Simulation summary

Task: estimate the DFT (PBEsol) result for the (100) facet of YMn2GeC (space group Cmcm) (5.6 Å slab).
Answer: mean density of states in a window of roughly ±0.2 eV centred on E_F 0.657 states/eV per atom and degree of spin polarisation around E_F -8.12 %

Task: estimate the HSE03 result for HgMg3S3Se (space group P3m1).
Answer: theoretical bandgap energy 1.97 eV

Q: What does DFT (PBE) give for La2AlPt3 (space group R-3m) (remark: doubtful: it includes the strain energy of another functional's geometry)?
A: The formation energy from the elements is -1.05 eV/atom.

Experimentally, C (Fd-3m) has a band gap of 5.3 eV (diamond, 0 K).
Task: estimate the HSE06@PBE result for C (space group Fd-3m).
Answer: theoretical largest energy gap near the Fermi level 5.348 eV and theoretical energy of the lowest unoccupied state relative to the highest occupied state 5.348 eV

Q: What does DFT (PBEsol) give for the (111) facet of LuIn3 (space group Pm-3m) (5.2 Å slab)?
A: The surface energy per unit area is 0.88 J/m².

Task: estimate the DFT (r2SCAN) result for the (11-20) facet of anti-CdI2-type Ag2O (6.2 Å slab).
Answer: mean density of states in a window of roughly ±0.2 eV centred on E_F 0.703 states/eV per atom

Task: estimate the DFT (PBE) result for pyrite-type NiAs2 (space group Pa-3).
Answer: mean density of states in a window of roughly ±0.4 eV centred on E_F 0.301 states/eV per atom

Task: estimate the DFT (PBEsol) result for Hf2ZrTiO8 (space group Pm).
Answer: theoretical largest energy gap near the Fermi level 3.058 eV and theoretical energy of the lowest unoccupied state relative to the highest occupied state 3.058 eV